Calculated properties

Compound	Symmetry	System	Theory	Result
BaSrWMoO₈	#82	-	PBEsol	formation energy per atom -2.65 eV per atom
Rb₄Br₃I	#65	-	PBEsol	Debye temperature from elastic constants 129.8 K
Al₆PAs₄Sb	#156	-	r2SCAN	harmonic mean of the directional hole effective masses 0.298 m₀
Au2InAlSe4	I-4	on the lattice of Ag2InAlSe4	HSE06	calculated lowest direct bandgap 0.451 eV